At the HSE06-D3(BJ)//r2SCAN+rVV10 level, the reaction [C4H9S]* + Ru(tmm)(CO)3 → [C4H9S]Ru(tmm)(CO)2* + CO (Ru(tmm)(CO)3 = tricarbonyl(trimethylenemethane)ruthenium) at a full inhibitor layer of butanethiol (bound by BuSH → C4H9S* + H*; 0.8 per nm²) on clean a-HfO2 surface (1.19 nm² cell) (remark: not checked against measurements; one patch of a glass that a learned potential made) shows a reaction energy to the adsorbed products, relative to the separated reactants of -0.59 eV and a reaction energy between isolated reactants and isolated products of -0.28 eV.